Simulation summary

## InCo6Ti5 [Cmmm]
r²SCAN results
K_0: 161 GPa

## chalcopyrite LiInTe2 [I-42d]
r²SCAN results
K_0: 26 GPa

## YPt2Zn4 [P42/mnm]
r²SCAN results
K_0: 122 GPa

## BiCaLi [Pnma]
r²SCAN results
K_0: 34 GPa

## gamma2-Zn3Au
r²SCAN results
K_0: 117 GPa

## ZnCd2Te2Se [I-4m2]
r2SCAN+rVV10 results
K_0: 49 GPa

## wolframite-type scandium tantalate
r2SCAN+rVV10 results
K_0: 191 GPa

## copper monofluorophosphate [P-1]
r2SCAN+U+rVV10 results
K_0: 40 GPa

## LaN2 [C2/c]
r²SCAN results
K_0: 107 GPa

## 1T-SnSeS
r2SCAN+rVV10 results
K_0: 34 GPa

## MgKAsO4 [R-3]
r²SCAN results
K_0: 65 GPa

## AlNaSi2N4 [I-4]
r²SCAN results
K_0: 201 GPa